hydroxylated m-HfO2(-111) with terminal and bridging OH coverages of 2.3 and 2.3 nm⁻², surface O atom (bonded to 3 Hf, and to W of the adsorbate; 1.1 Å below the adsorbate-free surface's top heavy atom) beside intact adsorbed WF6, at a coverage of 0.76/nm²; r2SCAN on r2SCAN+rVV10 geometries; ground-state partial charge on O from Bader analysis: -1.24 e; O Bader charge (core-hole state, incl. hole charge): -0.78 e
CH2 on clean Ge(100)-p(2×2) with buckled dimers, undissociated, 0.78 molecules/nm²; r2SCAN+rVV10 (remark: at best metastable, as a reacted form is lower in r2SCAN+rVV10); Q_Bader(adsorbate), net: -0.68 e; shift in the local vacuum level above the surface upon adsorption: -0.07 eV; unsigned net spin moment of the adsorbate by Hirshfeld population analysis: 0.00 μ_B
free-standing (001) slab of tetragonal (P42/nmc) Hf0.5Zr0.5O2 with 6 cation layers, Miller indices referred to a 3.6 × 3.6 × 5.2 Å cell, alternating Hf and Zr planes, 2 HCl adsorbed per 26 Å² cell on each surface; HSE06 on r2SCAN+rVV10 geometries (remark: not checked against measurements); surface energy (mean of both faces, relative to the crystal and free HCl at 0 K): -0.08 J/m²; formation energy relative to monoclinic P21/c bulk and gas-phase HCl at 0 K: 102.9 meV per cation; parent-crystal ΔE vs. bulk monoclinic (P21/c): 124.3 meV per cation; total-energy change on adsorption per HCl added to the pristine slab (negative if stabilizing): -1.103 eV
F⁻-mediated Si–Si scission of SiH2(OH)-Si(SiH3)2GeH3 (a cluster representing SiGe) in aqueous medium, with 3 extra explicit water molecules and 1 M etchant, via an associative route; ωB97M-V/C-PCM//B3LYP-D4 (remark: this method missed its lab check); free energy of the pre-reaction complex with respect to the isolated reactants at 25 °C: 21.4 kJ mol⁻¹; Gibbs energy of activation Δ‡G for TS1 measured from the isolated reactants (formation of the Si-F bond, 25 °C): 31.7 kJ mol⁻¹; Gibbs energy change from the separated reactants to the first intermediate (adduct) at 25 °C: 26.2 kJ mol⁻¹; relative Gibbs energy ΔG of INT2 (bond cleaved, incoming group bound to the central atom, 25 °C, separated reactants as zero): 0.0 kJ mol⁻¹; ΔG(TS3, H transfer) vs. separated reactants at 25 °C: 20.1 kJ mol⁻¹; Gibbs free energy change from the separated reactants to the product complex at 25 °C: -52.1 kJ mol⁻¹